Calculated properties

| Formula | Space group | Functional | Lowest optical phonon at the zone centre (negative if imaginary) [cm⁻¹] |
|---|---|---|---|
| ordered GaP0.5Sb0.5 | No. 160 | PET-MAD-S 1.6 (machine-learned potential) | 61.14 |